orthorhombic Y₂Zn₂NiPtGe₄ [C222, #21]; HSE06; formation energy: -0.71 eV per atom